{"formula": "N in place of one Si atom 0.3 Å below the Si-terminated C49-TiSi2(021) surface", "case": "axes a < c < b, N relaxes off the site", "xc": "BEEF-vdW on rescaled rev-vdW-DF2 geometries", "remark": "the same calculation in rev-vdW-DF2 missed its lab check on pure metals; the real surface would probably be partly covered by its own adatoms", "N-on-Si defect formation energy E_f (chemical potentials: gas-phase NH3 − 3/2 H2 for N, elemental solid for Si) [eV]": 0.50, "energy of segregation from the corresponding site 5.1 Å deep to this site (negative if favorable) [eV]": -2.54}
{"formula": "monoclinic ZrO2", "sg": "P21/c", "case": "C on O's site next to a vacancy of O, charge +1, spin 1/2, on the O site with 4 Zr at a mean 2.21 Å and the O site with 3 Zr at a mean 2.09 Å, about C1 symmetry, nucleus: C with 4 Zr at 2.14 to 2.39 Å, part of the defect and with the most spin", "xc": "r2SCAN on HSE06 geometries", "remark": "this charge is never the stable one", "site spin magnetisation (Voronoi-cell integration) [electrons]": 0.679}
{"formula": "MoO2I2 adsorbed on Mo(110) precovered with 23.2 B per nm²", "case": "1.12 nm² cell", "xc": "r2SCAN+rVV10//rev-vdW-DF2", "remark": "the same calculation in rev-vdW-DF2 missed its lab check on clean surfaces", "ΔE_ads (negative for stable adsorption) [eV]": -1.74}
{"formula": "gas-phase abstraction Ru(C2H5)Cp(CO)2 + NH2 → Ru(CH3CH)Cp(CO)2 + NH3", "xc": "PBE0-D3(BJ)//ωB97X-D3(BJ)", "remark": "the same calculation in ωB97M-V missed its lab check on transition metals' reaction enthalpies", "heat of reaction ΔH at 298 K [kJ mol⁻¹]": -46.6}